Computed values

Mo16N10TaW3 in Imm2; r²SCAN; density ρ 11.03 g/cm3; energy relative to competing phases 85 meV atom⁻¹; density of states at the Fermi energy 0.51 per eV per atom
AgF6V in R-3; HSE06; computed minimum direct energy gap 3.02 eV
LiMgO16Sn2Ta3W in P-421m, (001)-oriented surface; r²SCAN; valence band maximum below the vacuum level 6.8 eV
LaSe2Tl in R-3m; HSE06; computed minimum direct energy gap 2.72 eV; bandgap calculated with spin–orbit coupling (SOC) 2.17 eV
NiO12W3Zr in R-3; HSE06; formation enthalpy -2.3 eV per atom
monoclinic Cu2SiS3 in Cc; r²SCAN; density ρ 3.99 g/cm3; energy relative to competing phases 22 meV atom⁻¹; cohesive energy 4.08 eV per atom [expt.: density = 3.63 g/cm³ (low-temperature)]
BLiS4Zn2 in Pmc21; an optimally tuned hybrid (PBE-based, with a spin-orbit correction); excess of the minimum direct energy gap over E_g as predicted by the optimally tuned hybrid 0.00 eV
Ag12RuO4(PO4)3 in F222; r²SCAN; formation enthalpy -1.0 eV per atom
Bi3GaK2Zn2 in Cmcm; r²SCAN+rVV10; density ρ 5.08 g/cm3; cohesive energy 2.13 eV per atom; density of states at the Fermi energy 0.015 per eV per atom
Fe3Ga2Mn in C2/c; r²SCAN; atomic volume 13 Å^3/atom
As6Ir2Ni4Sr3 in Immm; r²SCAN; atomic volume 19 Å^3/atom
ClMoSe in P-1; HSE06; computed minimum direct energy gap 1.44 eV; bandgap calculated with spin–orbit coupling (SOC) 1.38 eV
Ge5MoNb4Sb5 in P4/n; r²SCAN; net spin moment 0.0 Bohr magnetons per atom
Ni(NO3)2·2H2O in P21/c; r²SCAN+U+rVV10; formation enthalpy -0.8 eV per atom
AlCl8Nb in C2/c; HSE06; computed bandgap energy 3.5 eV
As12Sn10Sr7 in P2/m; PBEsol; density ρ 5.60 g/cm3; energy relative to competing phases 6 meV atom⁻¹; density of states at the Fermi energy 0.07 per eV per atom
AsNi4Te7 in P3m1; r²SCAN; net spin moment 0.0 Bohr magnetons per atom
Cu2MoO8W in P1; r²SCAN; computed bandgap energy 1.2 eV
VO2F·H2O in Pc; HSE06; computed bandgap energy 3.6 eV
Ca2GeO4 in Pnma; r²SCAN; computed bandgap energy 4.3 eV
FeOF in Pbam; r²SCAN+U; atomic volume 11 Å^3/atom
ZnIr2S4 in Pnma, (201) surface; r²SCAN (remark: may be polar); surface energy γ 0.9 J/m^2
ordered In0.8Ga0.2As in R3m, (11-20)-oriented surface; r²SCAN; surface energy γ 0.6 J/m^2
Se5Sr3V in Pnma; r²SCAN+D4; max. atomic moment 0.95 Bohr magnetons; net magnetization 0.00 T; ferromagnetic stabilization energy relative to the lowest competing magnetic order -3 meV per magnetic atom
Gd8OsTa7O32 in C2; r²SCAN; atomic volume 13 Å^3/atom
Ag3Al3Hg2Te8 in P-4; r²SCAN+rVV10; net spin moment 0.0 Bohr magnetons per atom
Mo4NiGe3 in I4/mcm, (321) surface, no spin; r²SCAN; vacuum work function 4.6 eV
Ni2B (dinickel boride) in I4/mcm, (332)-oriented surface, no spin; r²SCAN; surface energy γ 2.5 J/m^2
MgNZr3 in P-3m1; a learned potential, on a structure that the potential relaxed and DFT didn't; mean atomic volume of the structure optimised with a machine-learned potential and not with DFT 18.80 Å^3/atom; ΔE_f with both energy and relaxation from an ML potential instead of DFT -0.762 eV per atom; ML-potential decomposition energy (negative if stable, structure relaxed by the potential and not by DFT) 47 meV atom⁻¹
KGdCuWO6 in P21/m; HSE06; computed minimum direct energy gap 3.74 eV; density ρ 6.70 g/cm3; energy relative to competing phases 59 meV atom⁻¹
Cd2S4Si in Fd-3m; r²SCAN+rVV10; formation enthalpy -0.6 eV per atom
Rh2SbScTeTi in P-4m2, (112)-oriented surface; r²SCAN; valence band maximum below the vacuum level 4.1 eV